Computed values

According to PBEsol, Mn2Fe2Ni3 (R3m, No. 160) (external pressure of 10 GPa) has a cell volume per atom of 10 Å3/atom.

At the PBEsol level, Mg4La2NdCu4 (Immm, No. 71) shows a cell volume per atom of 22 Å3/atom.

At the PET-OMat-S (machine-learned potential) level, Sc7Fe2Te2 (Imm2, No. 44) shows a cell volume per atom of 21 Å3/atom.

According to r²SCAN, SrMgAl4 (P6/mmm, No. 191) has a ΔHf of -0.2 eV per atom.

According to HSE06, La2Mn2O5 (Pbam, No. 55) (at the lattice parameters of La2Cu2O5) has a magnetic moment of 0.9 μ_B/atom.

At the rVV10 level, C8H6Se2 (P21/c, No. 14) shows a cell volume per atom of 12 Å3/atom.

At the SCAN0 level, SrPbGe2O6 (Fm-3m, No. 225) (uniaxial strain ∥ [111]: +1.5%) shows a calculated band gap Eg of 2.3 eV.

At the HSE06 level, Ti2Ru7 (Fmmm, No. 69) (at the lattice parameters of Ti2Al7) shows a calculated band gap Eg of 0.0 eV.